Computed values

crystal	space group	case	functional	remark	surface energy per unit area [J m-2]
chalcopyrite MgSnSb₂	-	(110) surface plane, 9.2-Å-thick slab	GGA-PBEsol	-	0.49
VRu₃	Pm3̄m	(111) surface plane, 13.0-Å-thick slab	vdW-DF-cx	doubtful: it includes the strain energy of another functional's geometry	2.74